First-principles data

DFT-r2SCAN predicts that Ti solute at the Σ5(210)[001] STGB in bcc Mo (energetically preferred site, 0.89 nm² of boundary area per solute atom) has a shortest Ti-Mo distance from the solute of 2.73 Å, a Bader charge of the Ti solute of 1.23 e and a Voronoi volume of the Ti solute of 16.2 Å³. transition-state theory on optB88-vdW//r²SCAN+rVV10 predicts that the reaction SiMe3(NHSiMe3) → C6H18NSi2* + H* (by C-H scission; SiMe3(NHSiMe3) = hexamethyldisilazane) on clean (111) surface of copper (0.88 nm² slab cell, gas phase at 10 Pa) (remark: r2SCAN+rVV10 missed its lab check on sticking probabilities; crowded by its periodic images) has a Arrhenius activation energy of the reaction from the adsorbed state (250 °C) of 1.34 eV, a log10 of the rate constant of the reaction from the adsorbed state in s⁻¹ (250 °C) of -1.4, a log10 of the reverse rate constant in s⁻¹ (250 °C) of 6.8 and a log10 of the reaction probability per collision (250 °C) of -9.9. r²SCAN on r²SCAN+rVV10 geometries predicts that a suspended 8-cation-layer-thick membrane cut parallel to the (010) plane of polar orthorhombic HfO2 (Pmn2_1) (clean slab, indexed to a 3.4 × 5.1 × 3.8 Å bulk cell) (remark: not checked against measurements; it may have no barrier to the lower form; only metastable) has a surface energy (mean of both faces) of 0.99 J/m², an energy relative to the bulk monoclinic (P21/c) phase of 323.6 meV per cation and a magnitude of the difference between its faces' vacuum levels of 0.01 eV. rev-vdW-DF2 predicts that the reaction SiH3SiHSiH3* → SiH3SiH* + SiH3* on Si-terminated C54-TiSi2(111) (remark: the saddle has no imaginary mode on a rigid slab) has a Si-Si distance in the transition state (breaking bond) of 2.67 Å, a net Bader charge on the adsorbate in the transition state of -0.74 e and a zero-point correction to the forward barrier of -0.08 eV. LAK on r²SCAN geometries predicts that an O atom (bonded to 1 In, 2 Ga and 1 Zn at 1.89 to 2.45 Å) in amorphous In-Ga-Zn oxide (In:Ga:Zn = 4:2:3) (defect-free, quenched sample 2) (remark: such values missed their lab check; a learned potential made the glass; the sign means little, as η is near 1) has a quadrupole coupling C_Q of ¹⁷O of -1.66 MHz. a collision-limit estimate on PBE0-D3(BJ) gives the gas-phase reaction Ta(NEt)Et3 → Ta(NEt)Et2 + Et (remark: not checked against measurements) a log10 of an upper bound on the high-pressure rate constant in s⁻¹ (200 °C) of -13.9, a log10 of an upper bound on the high-pressure rate constant in s⁻¹ (300 °C) of -8.0 and a log10 of an upper bound on the high-pressure rate constant in s⁻¹ (400 °C) of -3.9. LDA on r²SCAN+rVV10 geometries gives a polar o-phase (Pca21) ZrO2 (001) film with 6 layers of metal ions and vacuum on both sides (polar axis along c, 1×2 supercell (53 Å²) with 2 OH⁻ adsorbed on the positive surface and 2 H⁺ on the negative, 1 Ge substituting for Zr in the negative surface's outermost cation layer) (remark: the same calculation in r2SCAN+rVV10 missed its lab check) a segregation energy from the film's middle (negative if favorable) of -1.493 eV per Ge. transition-state theory on HSE06-D3(BJ)//r²SCAN+rVV10 gives the reaction O-H* + MoCl5 → O-MoCl4* + HCl at a full inhibitor layer of phenylphosphonic acid (bound by PhPO3H2 + OH* → PC6H6O3* + H2O; 3.4 per nm²), less one molecule per cell, on amorphous SiO2 surface with an OH density of 4.1 nm⁻² (1.45 nm² slab cell, gas phase at 10 Pa) (remark: not checked against measurements; from a constrained structure, not a true saddle; one patch of a glass that a learned potential made; the slab has a lower form; with estimated vibrations) a log10 of the rate constant of the reaction from the adsorbed state in s⁻¹ (400 °C) of -4.8. RPBE//rev-vdW-DF2 predicts that the decomposition of SiClF3* into SiClF2* and F* over Ni/Si-terminated NiSi(010) (lattice constants ordered b < a < c) has an energy of the transition state relative to the gas-phase reactant of 1.19 eV. transition-state theory on r²SCAN+rVV10 gives the etch step (*Si)3Si(OH) + HCl(g) → (*Si)3SiCl + H2O(g) (HCl replacing OH) on (111) face of silicon with all top-layer atoms singly terminated by OH (in-plane cell area of 1.15 nm²) (remark: this method missed its lab check on barriers; a higher saddle may lie on the way; a lower path may exist; the saddle covers only a later part of the step) a log10 of the rate of crossing the barrier in s⁻¹ (from the gas at 1 Torr, per free site, 25 °C) of -0.8, a log10 of the rate of crossing the barrier in s⁻¹ (from the gas at 1 Torr, per free site, 250 °C) of 0.3, a log10 of the rate of crossing the barrier in s⁻¹ (from the gas at 1 Torr, per free site, 600 °C) of 1.0, a log10 of the rate constant of crossing the barrier in s⁻¹ (from the start of the path, 25 °C) of 1.1, a log10 of the rate constant of crossing the barrier in s⁻¹ (from the start of the path, 250 °C) of 6.1 and a log10 of the rate constant of crossing the barrier in s⁻¹ (from the start of the path, 600 °C) of 8.8. DFT-PBEsol gives a single iridium adatom on rhodium (111) subjected to 1.5% in-plane biaxial compression (remark: the same calculation in r2SCAN+rVV10 missed its lab check on metal adatoms; functionals disagree on its spin) an adsorption energy from the free atom (negative if bound) of -5.790 eV. DFT-r2SCAN gives wurtzite AlN with Hf on 6.25% of the cation sites and compensating vacancies on 2.08% of the cation sites ((0001) film at +2% biaxial strain, one quasi-random Al44Hf3N48 cell) (remark: not checked against measurements) a lattice constant a of 3.205 Å and a lattice constant c of 4.933 Å. HSE06 on r²SCAN geometries predicts that a Zn atom (neighbours O at 1.93, 1.97 and 2.03 Å; nearest metal Zn at 2.89 Å; 1.68 Å from the defect) with the most spin in its sphere at an O vacancy (charge +1; the missing O was bonded to 1 In and 3 Zn; nearest metals Zn at 1.7 Å, Zn at 1.9 Å, In at 2.1 Å, Zn at 2.5 Å and Ga at 3.6 Å) in amorphous In-Ga-Zn-O (In:Ga:Zn = 1:1:4) (remark: not checked against measurements; a learned potential made the glass; it may ionize in a larger cell; the isotropic part lacks core polarization; this form is never the stable one in HSE06) has an isotropic ⁶⁷Zn hyperfine coupling of 246 MHz, a principal ⁶⁷Zn hyperfine value (smallest in size) of 236 MHz, a principal ⁶⁷Zn hyperfine value (middle in size) of 240 MHz and a principal ⁶⁷Zn hyperfine value (largest in size) of 262 MHz. harmonic transition-state theory on r²SCAN+rVV10//rev-vdW-DF2 gives the reaction TiI4* + AlH2* → AlH2I* + TiI3* on Al-terminated γ-TiAl(110) (remark: the same calculation in rev-vdW-DF2 missed its lab check on barriers; the energy of spin polarization is rev-vdW-DF2's; an adsorbed state has a lower form, perhaps behind a barrier; the path may rise further; only an estimate, as no saddle converged; the slab's lower magnetic state isn't used) a log10 of the forward rate constant in s⁻¹ (200 °C, per site at unit coverages) of 12.4, a log10 of the forward rate constant in s⁻¹ (300 °C, per site at unit coverages) of 12.3 and a log10 of the forward rate constant in s⁻¹ (400 °C, per site at unit coverages) of 12.3. rev-vdW-DF2 predicts that the reaction Rh(PF3)* → Rh* + PF3* on Al/Rh-terminated RhAl(110) has a Rh-P distance in the transition state (breaking bond) of 3.48 Å, a magnitude of the transition state's imaginary frequency (rigid slab) of 56 cm-1, a net Bader charge on the adsorbate in the transition state of -0.71 e and a zero-point correction to the forward barrier of -0.01 eV. B2GP-PLYP-D3(BJ)//ωB97X-D3(BJ) gives the gas-phase dissociation tBuCHO → (CH3)3CCO + H (parent molecule: 2,2-dimethylpropanal) (remark: not checked against measurements) a bond dissociation energy at 0 K of 3.68 eV. rev-vdW-DF2 gives the band of the Si-Si stretch of SiH bonded to two Cl and Si (mixed with the motion of the slab's own bonds; symmetric Si-Cl stretch of Cl bonded to Si; one mode per cell) at the reacting site after the step SiH2Cl2(g) → SiHCl2* + H* (at the two atoms of one dimer (bare Si and bare Si)) on clean Si0.75Ge0.25(001)-2×1 (simulation cell of 2.4 nm²) (remark: the product may have lower forms) a mean length of the stretching bonds of 2.329 Å. RPBE//rev-vdW-DF2 predicts that SiH3F adsorbed on Si-terminated NiSi2(111) (remark: the same calculation in rev-vdW-DF2 missed its lab check) has an adsorption energy (negative if bound) of 0.10 eV and a formation energy (against HF(g), SiH4(g) and H2(g)) of -0.88 eV. r²SCAN + T-matrix and Boltzmann transport predicts that B on In's site in zinc-blende InP [F-43m] (neutral) (remark: this method missed its lab check) has a lattice thermal conductivity at 300 K (1e17 defects/cm³) of 64.0 W/(m K), a lattice thermal conductivity at 300 K (1e18 defects/cm³) of 62.5 W/(m K), a lattice thermal conductivity at 300 K (1e19 defects/cm³) of 51.8 W/(m K), a lattice thermal conductivity at 300 K (1e20 defects/cm³) of 26.0 W/(m K) and a lattice thermal conductivity at 300 K (1e21 defects/cm³) of 10.1 W/(m K). DFT-PBEsol gives interstitial La in Si2N2O [Cmc21] (in the lowest form on its migration path) (remark: not checked against measurements) a relaxation volume (charge +3, Fermi level at the valence band top) of 4.8 Å³ and a relaxation volume (charge +3, Fermi level at the conduction band bottom) of 35.9 Å³. r²SCAN on HSE06 geometries gives Cu at the Hf position (CuHf) in hafnium zirconate [Pc, no. 7] (polar orthorhombic phase, Hf and Zr in alternate (001) planes, charge 0, spin 3/2, about C1 symmetry, nucleus: O with 1 Cu at 2.03 Å, 1 Hf at 2.36 Å and 1 Zr at 2.37 Å, 2.03 Å from the atom with the most spin) (remark: a lower, rearranged state exists; in a test radical the isotropic part was over 25% off the all-electron value) an isotropic ¹⁷O hyperfine coupling a of -47.9 MHz and an axial ¹⁷O hyperfine coupling b (A∥ = a + 2b) of -37.0 MHz. transition-state theory on optB88-vdW//r²SCAN+rVV10 gives tetrakis(dimethylamido)hafnium adsorbed on amorphous InGaZnO4 surface with an OH density of 6.9 nm⁻² (1.16 nm² slab cell, gas phase at 10 Pa) (remark: not checked against measurements; a lower, reacted state exists; one patch of a glass that a learned potential made; the slab has a lower form) a log10 of the equilibrium fractional coverage by the intact molecule, ignoring reactions (250 °C) of 0.0. HSE06 on r²SCAN+rVV10 geometries predicts that charge-compensated La-doped tetragonal Hf0.5Zr0.5O2 (P42/nmc) with La on 6.25% of cation sites and vacancies on 1.56% of O sites (epitaxial constraint: polar phase (111), biaxial strain +3%, orientation of lowest energy for this phase, 1 SQS, Hf15Zr15La2O63) (remark: not checked against measurements; the tetragonal cell is distorted, and is tetragonal only on average) has a highest filled level relative to the polar Pca21 film's (aligned at the anions) of 0.01 eV and a lowest empty level relative to the polar Pca21 film's (aligned at the anions) of 0.41 eV. RPBE//r²SCAN+rVV10 predicts that the reaction Ge (second layer) + Si (top layer) → Ge (top layer) + Si (second layer) (direct exchange between the top two layers; the two bonded atoms swap places directly, with no adatom or vacancy to help) on chlorine-passivated silicon (001) surface with 2×1 periodicity (surface supercell of 2.36 nm²) (remark: not checked against measurements) has an activation barrier of 3.25 eV and a reverse barrier of 2.97 eV.